DFT results

* monoclinic zirconia (P21/c), Al_{Zr}-Si_{Zr}: PBE0 (0/1-) defect level above the top of the valence band 1.42 eV
* Zr3SiO8 (I-42m), Al on Zr's site, site 4d at 0 0.5 0.25: r²SCAN with HSE06 band edges 0–0 transition energy for electron capture starting from charge state 0 4.76 eV, Franck-Condon shift dFC for capture of an electron by a center of charge 0 1.28 eV, mean phonon energy Eph for capture of an electron by the 0 charge state 54 meV, lower bound on the electron–phonon coupling strength (Huang–Rhys S) for electron capture at defect charge 0 23.6, classical CC-diagram barrier to nonradiative electron trapping by a defect of charge 0 2.36 eV, PL peak position for radiative electron capture by the 0 charge state 3.48 eV
* (100)-oriented CaCr(PO4)2 surface (C2/m), top layer O, then O: r²SCAN outward shift δz of outer O atoms with respect to mid-slab 0.33 Å
* (001)-oriented K2MgCl4 surface (I4/mmm), top layer Cl, then K, from the bulk band edges: HSE06 valence band maximum below the vacuum level 7.15 eV
* RbH2PO3 (rubidium dihydrogen phosphite) (P21/c), Ba_{Rb}, 4e site (0.05, 0.02, 0.23): HSE06 (1+/1-) defect level above the top of the valence band 5.98 eV, (1+/1-) defect level below the bottom of the conduction band 2.12 eV
* (010)-oriented SrAu2SiTe4 surface (I222), top layer AuTe2, then SrSi: r²SCAN+rVV10 surface energy 0.41 J m-2
* (111)-oriented rock-salt lanthanum antimonide surface, top layer a half-occupied layer of La, then Sb: r²SCAN+rVV10 tensile surface stress τ averaged over in-plane directions -0.4 N/m
* beta-gallium oxide, V_{Ga}-H_{i}: HSE06 (remark: v_Ga–H_i can rearrange into a lower defect) M_tot (q = -1) 1 Bohr magnetons, M_tot (q = -2) 0 Bohr magnetons